DFT results

crystal & symmetry & case & observed & theory & remark & result \\
\hline
alpha-manganous sulfide & - & P_{S} defect, 1 in every 16 substituted & - & GGA-PBE & not the ground state & density of electronic states g(E) within roughly 0.4 eV on either side of the Fermi level 0.556 states/eV per atom; spin polarisation near the Fermi level -13.41 %; total magnetization of the cell 69.06 μ_B; max. atomic spin moment m_s 3.969 μ_B \\
Co (cobalt metal) & - & (0001)-oriented film, ≈10-Å-thick layer & - & GGA-PBE & - & net magnetization 1.61 μ_B/atom \\
monoclinic Al2GaSb3 & Cc, monoclinic & - & - & r²SCAN & - & volume per atom 29.3 Å^3/atom \\
beta-TaNO & P2_1/c, monoclinic & - & band gap = 2.5 eV (approximate value) & HSE06@PBE & - & computed energy gap 3.30 eV \\